DFT results

PtPdSi2 (space group Pmn21), (100) surface, 7.2 Å film; MACE-MPA-0 (machine-learned potential); specific surface energy: 1.4 J/m2
In3Al2As4Sb (010) surface (space group Cm), 4.3 Å thick film; PBE (remark: doubtful: it includes the strain energy of another functional's geometry); specific surface energy: 0.4 J/m2